ZrFeSi (zirconium iron silicide) (P4/nmm, No. 129) / DFT (r2SCAN) / magnetisation 0.59 T / spin polarisation at Fermi level 9 %
Ba₃ZnPtO₆ (barium zinc platinum oxide) (R3̄c, No. 167) / DFT (r2SCAN) / gap slope with pressure 14.3 meV/GPa / calculated gap slope with log volume -1.59 eV / calculated least direct gap slope with log volume -2.12 eV / hydrostatic bulk modulus 111 GPa
MgIn₄SnS₈ (magnesium indium tin sulfide) (R3m, No. 160) / DFT (r2SCAN) / states at Fermi level with spin-orbit coupling 0.20 per eV per atom
KMg2Cl5 (Cmcm) / DFT (r2SCAN) / mean Bader basin volume (K) 20.7 Å³ / mean Bader basin volume (Mg) 5.7 Å³ / mean Bader basin volume (Cl) 31.5 Å³